Computed values

Task: estimate the r2SCAN result for Mg2Rh3 in C2/m.
Answer: formation energy -0.35 eV/atom

Q: What does r2SCAN give for monoclinic AlGe2Ti8 in C2/m?
A: The formation energy is -0.40 eV/atom.

Task: estimate the r2SCAN result for orthorhombic Nb6VW5 in Immm.
Answer: formation energy -0.03 eV/atom

Task: estimate the r2SCAN result for tetragonal In2Pt9Rh in P4/mmm.
Answer: formation energy -0.28 eV/atom

Task: estimate the r2SCAN result for TaCrIr2 in I4/mmm.
Answer: formation energy -0.50 eV/atom

Task: estimate the r2SCAN result for FeNi3 in Pmmm.
Answer: formation energy -0.07 eV/atom

Task: estimate the r2SCAN result for zinc-blende GeSi in F-43m.
Answer: formation energy 0.01 eV/atom

Task: estimate the r2SCAN+rVV10 result for Ag3OsF8 in P2.
Answer: formation energy -1.56 eV/atom